Crystal	Theory	Remark	Result
Au (111) [Fm$\bar{3}$m]/NdAlO$_{3}$ (11$\bar{2}$0) [R$\bar{3}$c] Schottky contact	r2SCAN+rVV10 with HSE06 band edges	this method failed a lab check: a barrier's change between two metals on one substrate; 4f levels left out	electron barrier height 2.32 eV; hole barrier height 3.36 eV
Mo$_{3}$B$_{2}$ (100) [P4/mbm]/BiO$_{2}$ (11$\bar{1}$) [C2/c] Schottky contact	r2SCAN+rVV10 with HSE06 band edges	this method failed a lab check: a barrier's change between two metals on one substrate	electron barrier height 0.284 eV; hole barrier height 2.03 eV
Cmcm CrB(010) on I4/mmm Sr3Ti2O7(001)	r2SCAN+rVV10 with HSE06 band edges	this method failed a lab check: a barrier's change between two metals on one substrate	electron barrier height 0.267 eV; hole barrier height 3.19 eV
InAlAs$_{2}$ (110) contacted by Yb	r2SCAN with HSE06 band edges	this method failed a lab check: a barrier's change between two contacts on one III–V crystal; this method failed a lab check: a barrier's change between two nitrides or other such compounds on Si or Ge	electron barrier height 0.156 eV; hole barrier height 1.20 eV
Ag (111) [Fm$\bar{3}$m]/PtS (101) [P4$_{2}$/mmc] Schottky contact	r2SCAN+rVV10 with HSE06 band edges	this method failed a lab check: a barrier's change between two metals on one substrate	electron barrier height 0.760 eV; hole barrier height 0.806 eV
Nb (110) in contact with rhombohedral perovskite-type LaAlO$_{3}$ (11$\bar{2}$0)	r2SCAN+rVV10 with HSE06 band edges	-	electron barrier height 1.19 eV
monolayer WSSe (S side down)/Zr (0001) interface	r2SCAN+rVV10 with HSE06 band edges	the sheet didn't stay whole; this method failed a lab check: a barrier's change between two contacts, against spectra	electron barrier height 0.695 eV; hole barrier height 1.23 eV
Im-3m Li(100) on Cmcm Al2TiO5(011)	r2SCAN+rVV10 with HSE06 band edges	this method failed a lab check: a barrier's change between two metals on one substrate	electron barrier height 0.387 eV; hole barrier height 4.34 eV